crystal, system, functional, "σin-plane, mean (+ tensile, − compressive) [GPa]"
tetragonal P42/nmc Hf0.5Zr0.5O2 with Be substituting 3.12% of the cation sites and charge-compensating vacancies on 1.56% of the O sites, "-2% biaxial strain relative to the polar phase's (001) plane, lowest-energy orientation for this phase, one Zr16Hf15BeO63 SQS cell", r²SCAN+rVV10, -8.1